formula  space group  functional  E_f [eV atom⁻¹]
Rb2Li5B7O14  Ama2  r²SCAN  -2.53
Fe3CoPt4  Pmma  r²SCAN  -0.29
Ti2Cr4Al3C3  C2/c  r²SCAN  -0.39
RaSrAs6  Cm  r2SCAN+rVV10  -0.71
LiC3O3N3H3Cl  R3m  r2SCAN+rVV10  -0.92
Fr2K(CO3)2  C2/m  r²SCAN  -1.70
Bi3AlSe6  Cmc21  r2SCAN+rVV10  -0.52
Pb2Cu(AsO4)2  C2/m  r²SCAN  -1.32